When a Ga atom (neighbours O at 1.85, 1.86, 1.89 and 2.10 Å; nearest metal Ga at 2.86 Å; 1.85 Å from the defect) with the most spin in its sphere at an O vacancy (charge +1; the missing O was bonded to 1 In, 1 Ga and 2 Zn; nearest metals Ga at 1.8 Å, Zn at 2.0 Å, In at 2.3 Å, Zn at 2.6 Å and Ga at 3.5 Å) in low-density amorphous structure of InGaZnO4 at 5.53 grams per cubic centimetre is calculated with DFT-r2SCAN (remark: a learned potential made the glass; this form is never the stable one in HSE06), the local s spin magnetization inside the PAW sphere is 0.042 electrons, the p-orbital spin population in the atom's PAW sphere is 0.041 electrons and the d-projected spin population within the atomic PAW sphere is 0.009 electrons.

We ran HSE06 on r²SCAN geometries on a Ga atom (neighbours O at 1.86, 1.96, 1.97, 2.03, 2.13 and 2.22 Å; nearest metal Ga at 2.93 Å; 3.04 Å from the defect) at interstitial H (charge 0; as H on metal; nearest metals Ga at 1.8 Å, Ga at 2.3 Å, Ga at 2.7 Å, Ga at 3.0 Å and Ga at 3.0 Å) in amorphous Ga2O3 (remark: a learned potential made the glass; this form is never the stable one in HSE06) and found that its local s spin magnetization inside the PAW sphere is -0.001 electrons, its p-orbital spin population in the atom's PAW sphere is -0.001 electrons and its d-projected spin population within the atomic PAW sphere is 0.000 electrons.

When a Ga atom (neighbours O at 1.85, 1.90, 1.91, 1.98 and 2.13 Å; nearest metal Ga at 2.91 Å; 5.05 Å from the defect) at an O vacancy holding one H (charge 0; as H on metal; the missing O was bonded to 1 In and 3 Ga; nearest metals Ga at 1.9 Å, Ga at 2.1 Å, In at 2.3 Å, Ga at 2.3 Å and In at 3.5 Å) in indium gallium oxide (amorphous, 1 In per 5 Ga) is calculated with LAK on r²SCAN geometries (remark: a learned potential made the glass; it may ionize in a larger cell; this form is never the stable one in HSE06), the local s spin magnetization inside the PAW sphere is 0.006 electrons, the p-orbital spin population in the atom's PAW sphere is 0.006 electrons and the d-projected spin population within the atomic PAW sphere is 0.001 electrons.

When an H atom (neighbours In at 1.80 Å (which has 4 O), In at 2.22 Å (5 O); nearest O at 2.63 and 2.67 Å) at an O vacancy holding one H (charge 0; as H on metal; the missing O was bonded to 3 In and 1 Ga; nearest metals In at 2.2 Å, Ga at 2.5 Å, In at 2.7 Å, In at 2.9 Å and Zn at 3.4 Å) in amorphous In-Ga-Zn-O (In:Ga:Zn = 5:1:6) is calculated with LAK on r²SCAN geometries (remark: a learned potential made the glass; it may ionize in a larger cell; this form is never the stable one in HSE06), the local s spin magnetization inside the PAW sphere is 0.002 electrons.

When a Zn atom (neighbours O at 1.93, 1.95 and 1.97 Å; nearest metal Zn at 2.74 Å; 1.89 Å from the defect) at an O vacancy (charge +1; the missing O was bonded to 1 In and 2 Zn; nearest metals Zn at 1.7 Å, Zn at 1.9 Å, In at 2.1 Å, Zn at 3.4 Å and Zn at 3.5 Å) in amorphous In-Zn oxide (In:Zn = 1:1) is calculated with DFT-r2SCAN (remark: a learned potential made the glass; this form is never the stable one in HSE06), the local s spin magnetization inside the PAW sphere is 0.025 electrons, the p-orbital spin population in the atom's PAW sphere is 0.036 electrons and the d-projected spin population within the atomic PAW sphere is 0.004 electrons.

We ran DFT-r2SCAN on a Zn atom (neighbours O at 1.78, 1.81 and 2.46 Å; nearest metal Zn at 2.83 Å; 2.32 Å from the defect) at an O vacancy (charge +1; the missing O was bonded to 1 Ga and 2 Zn; nearest metals Ga at 1.7 Å, Zn at 1.9 Å, Zn at 2.3 Å, Zn at 3.3 Å and Zn at 3.6 Å) in amorphous Ga-Zn oxide (Ga:Zn = 1:5) (remark: a learned potential made the glass; the structure isn't a minimum in HSE06; this form is never the stable one in HSE06) and found that its local s spin magnetization inside the PAW sphere is -0.004 electrons, its p-orbital spin population in the atom's PAW sphere is 0.001 electrons and its d-projected spin population within the atomic PAW sphere is 0.012 electrons.

We ran DFT-r2SCAN on a Zn atom (neighbours O at 1.89, 1.95, 1.97 and 2.01 Å; nearest metal Zn at 3.01 Å; 4.72 Å from the defect) at an O vacancy holding one H (charge 0; as H on metal; the missing O was bonded to 3 Ga; nearest metals Ga at 1.7 Å, Ga at 1.9 Å, Ga at 2.2 Å, Zn at 3.1 Å and Ga at 3.1 Å) in gallium zinc oxide (amorphous, 2 Ga per 1 Zn) (remark: a learned potential made the glass; this form is never the stable one in HSE06) and found that its local s spin magnetization inside the PAW sphere is 0.003 electrons, its p-orbital spin population in the atom's PAW sphere is 0.003 electrons and its d-projected spin population within the atomic PAW sphere is 0.003 electrons.

We ran HSE06 on r²SCAN geometries on an In atom (neighbours O at 2.02, 2.08, 2.11, 2.14 and 2.57 Å; nearest metal Zn at 3.06 Å; 5.0 Å from the defect) at an O vacancy (charge +1; the missing O was bonded to 2 In and 1 Ga; nearest metals In at 2.1 Å, Ga at 2.5 Å, In at 2.6 Å, Zn at 3.1 Å and In at 4.0 Å) in amorphous In-Ga-Zn-O (In:Ga:Zn = 1:1:2) (remark: a learned potential made the glass; this form is never the stable one in HSE06) and found that its local s spin magnetization inside the PAW sphere is 0.002 electrons, its p-orbital spin population in the atom's PAW sphere is 0.001 electrons and its d-projected spin population within the atomic PAW sphere is 0.000 electrons.

When an O atom (neighbours Ga at 1.93 Å (which has 4 O), Ga at 1.98 Å (5 O), In at 2.26 Å (5 O), In at 2.39 Å (4 O); 4.22 Å from the defect) at an O vacancy holding one H (charge 0; as H on metal; the missing O was bonded to 2 In and 1 Ga; nearest metals Ga at 1.8 Å, In at 2.3 Å, In at 2.6 Å, In at 3.7 Å and In at 3.7 Å) in indium gallium oxide (amorphous, 1 In per 1 Ga) is calculated with HSE06 on r²SCAN geometries (remark: a learned potential made the glass; it may ionize in a larger cell; this form is never the stable one in HSE06), the local s spin magnetization inside the PAW sphere is 0.012 electrons and the p-orbital spin population in the atom's PAW sphere is 0.047 electrons.

When an In atom (neighbours O at 2.09, 2.12, 2.14, 2.19 and 2.23 Å; nearest metal Zn at 2.98 Å; 2.37 Å from the defect) at an O vacancy holding one H (charge 0; as H on metal; the missing O was bonded to 2 In and 2 Zn; nearest metals Zn at 2.0 Å, In at 2.1 Å, In at 2.4 Å, Zn at 3.0 Å and Zn at 3.1 Å) in indium zinc oxide (amorphous, 1 In per 3 Zn) is calculated with LAK on r²SCAN geometries (remark: a learned potential made the glass; this form is never the stable one in HSE06), the local s spin magnetization inside the PAW sphere is -0.001 electrons, the p-orbital spin population in the atom's PAW sphere is -0.001 electrons and the d-projected spin population within the atomic PAW sphere is 0.000 electrons.

When an H atom (neighbours Zn at 1.77 Å (which has 3 O), Zn at 1.87 Å (4 O); nearest O at 2.51 and 2.60 Å) with the most spin in its sphere at interstitial H (charge 0; as H on metal; nearest metals Zn at 1.8 Å, Zn at 1.9 Å, Zn at 3.0 Å, Ga at 3.2 Å and Zn at 3.3 Å) in gallium zinc oxide (amorphous, 1 Ga per 1 Zn) is calculated with HSE06 on r²SCAN geometries (remark: a learned potential made the glass; the structure isn't a minimum in HSE06; this form is never the stable one in HSE06), the local s spin magnetization inside the PAW sphere is 0.234 electrons.